rMS-RPBEl run on L12 Al3Ti, Ir dopant on an Al site (Ir_Al), on 1 of 24 sublattice sites (remark: doubtful: it includes the strain energy of another functional's geometry) finished: substitution energy = -2.23 eV
r²SCAN run on tetragonal BiBa2 (I4/mmm, No. 139), Sn dopant on a Bi site (Sn_Bi), on 1 of 10 sublattice sites finished: lattice constant a = 5.337 Å, lattice constant c = 19.21 Å, mean distance from the doped site to its 9 nearest neighbours = 3.705 Å, change in volume per atom = 0.281 %